DFT results

r2SCAN predicts that Pd₅Sr in P6/mmm, no. 191 has a density of 9.24 g/cm³, an energy above competing phases of -12 meV/atom, a cohesive energy of 4.10 eV/atom and a states at Fermi level of 0.87 per eV per atom. When it is measured, the density is 9.266 g/cm³ (Cu5Ca type).

r2SCAN predicts that Ce2ZnSb4 in P-4m2 has a density of 7.06 g/cm³, an energy above competing phases of -29 meV/atom, a cohesive energy of 3.68 eV/atom and a states at Fermi level of 0.539 per eV per atom.

r2SCAN predicts that InPd₅P in P4/mmm, no. 123 has a density of 10.37 g/cm³, an energy above competing phases of -65 meV/atom, a cohesive energy of 4.36 eV/atom and a states at Fermi level of 0.15 per eV per atom.

r2SCAN+rVV10 gives Ga₂Cu₂Te₃Se in C2, no. 5 a density of 5.93 g/cm³, an energy above competing phases of 12 meV/atom and a cohesive energy of 3.44 eV/atom.

r2SCAN+rVV10 predicts that In₂Mg₂Se₅ in P3̄m1, no. 164 has a density of 4.86 g/cm³, an energy above competing phases of 11 meV/atom and a cohesive energy of 3.52 eV/atom.

rev-vdW-DF2 predicts that SbS in P-3m1 has a density of 5.00 g/cm³, an energy above competing phases of 51 meV/atom and a states at Fermi level of 0.07 per eV per atom.

r2SCAN+rVV10 predicts that GaHg₂CuTe₄ in I4̄2m, no. 121 has a density of 7.08 g/cm³, an energy above competing phases of 13 meV/atom and a cohesive energy of 2.56 eV/atom.

r2SCAN gives TaMn₂Se₆ in C2/m, no. 12 a density of 6.41 g/cm³, an energy above competing phases of 83 meV/atom, a cohesive energy of 3.97 eV/atom and a states at Fermi level of 0.37 per eV per atom.

r2SCAN gives YZr2Bi in Cmcm a density of 7.61 g/cm³, an energy above competing phases of 8 meV/atom, a cohesive energy of 5.00 eV/atom and a states at Fermi level of 0.88 per eV per atom.

r2SCAN predicts that CsCl-type CdSr has a density of 5.04 g/cm³, an energy above competing phases of -14 meV/atom, a cohesive energy of 1.77 eV/atom and a states at Fermi level of 0.69 per eV per atom.

r2SCAN predicts that 2H-FeCuO₂ in P6₃/mmc, no. 194 has a density of 5.55 g/cm³, an energy above competing phases of 32 meV/atom and a cohesive energy of 4.78 eV/atom. In the lab, FeCuO2 (delafossite, R-3m) shows a density of 5.41 g/cm³.

r2SCAN predicts that chalcopyrite AgGaSe2 in I-42d has a density of 5.60 g/cm³, an energy above competing phases of -39 meV/atom and a cohesive energy of 3.23 eV/atom. Experimentally, it has a density of 5.84 g/cm³ (chalcopyrite, X-ray) and a cohesive energy of 3.651 eV per atom (mass spectrometry).